DFT results

Formula  Symmetry  System  Method  Remark  Result
C11b AlCr2  -  Au at the Cr position, 1 in 18  r2SCAN+rVV10  -  substitution energy 0.42 eV
NbSe2  P63/mmc  Ir substituting for Nb (site 2 of 2), 1 in 12  PET-MAD-S 1.6 (machine-learned potential)  doubtful: it includes the strain energy of another functional's geometry  substitution energy 2.54 eV
Ti4Zn  I4/mmm  -  PBEsol  -  N(E) within ~0.4 eV of EF 1.216 states/eV per atom
Al2GaIn3P6  #8  neutral P vacancy (site 5 of 6), 36-atom cell  r2SCAN+D3(BJ)-ATM  -  calculated largest energy gap near the Fermi level 0.908 eV; calculated occupied-unoccupied gap 0.000 eV